Simulation summary

PBE gives trigonal Mn8Zr3Si (P3m1, #156) (+1.2% strain applied along the [0001] axis) a density of states N(E) averaged over approximately E_F ± 0.4 eV of 1.175 states/eV per atom, a spin polarization ratio near the Fermi energy of 2.18 % and a maximum local spin moment of 1.055 μB.
rSCAN gives cubic Fe2CoO4 (F-43m, #216) a density of states N(E) averaged over approximately E_F ± 0.4 eV of 0.425 states/eV per atom, a spin polarization ratio near the Fermi energy of -23.36 % and a maximum local spin moment of 4.009 μB.
PBEsol gives tetragonal SnInAg9Sb (P4mm, #99) (+2.4% strain applied along the [110] axis) a density of states N(E) averaged over approximately E_F ± 0.4 eV of 0.312 states/eV per atom.
PBE predicts that hexagonal Zr5HfN6 (P-6m2, #187) has a density of states N(E) averaged over approximately E_F ± 0.4 eV of 0.269 states/eV per atom.
SCAN gives tetragonal PbCdTi2 (I4/mmm, #139) a density of states N(E) averaged over approximately E_F ± 0.4 eV of 0.782 states/eV per atom.
GFN1-xTB (tight binding) predicts that cubic GaW4S8 (F-43m, #216) (-0.75% equibiaxial strain in (001)) (remark: doubtful: the average over energy may be far from the value at the Fermi level itself, and can even change the other way) has a density of states N(E) averaged over approximately E_F ± 0.4 eV of 0.390 states/eV per atom.
PBEsol predicts that hexagonal Ni13Y3B2 (P6/mmm, #191) (pressurized to 4.5 GPa) has a density of states N(E) averaged over approximately E_F ± 0.4 eV of 0.752 states/eV per atom, a spin polarization ratio near the Fermi energy of -10.51 % and a maximum local spin moment of 0.180 μB.
optB88-vdW predicts that HfW3S4O4 (Cmmm) (+0.75% biaxial strain in the (001) plane) has a density of states N(E) averaged over approximately E_F ± 0.4 eV of 0.398 states/eV per atom.
PBEsol gives tetragonal Cu3Sr2O4Br2 (I4/mmm, #139) (-0.5% strain applied along the [001] axis) a density of states N(E) averaged over approximately E_F ± 0.4 eV of 0.251 states/eV per atom, a spin polarization ratio near the Fermi energy of 9.97 %, a maximum local spin moment of 0.458 μB, a strain energy per atom of 0.102 meV per atom and a longitudinal stress in uniaxial tension (+) or compression (−) of -0.201 GPa.
PBEsol predicts that CoPtNi4Cu2 (P3m1) has a density of states N(E) averaged over approximately E_F ± 0.4 eV of 1.221 states/eV per atom, a spin polarization ratio near the Fermi energy of -61.03 % and a maximum local spin moment of 1.711 μB.
PBEsol predicts that FePO4-II ((001) in-plane biaxial strain of +2%, no out-of-plane cell relaxation) (remark: doubtful: the average over energy may be far from the value at the Fermi level itself, and can even change the other way) has a density of states N(E) averaged over approximately E_F ± 0.4 eV of 0.238 states/eV per atom and a spin polarization ratio near the Fermi energy of -14.67 %.
PBEsol gives trigonal MoV3Ti2N6 (P3m1, #156) (pressurized to 10 GPa) a density of states N(E) averaged over approximately E_F ± 0.4 eV of 0.655 states/eV per atom.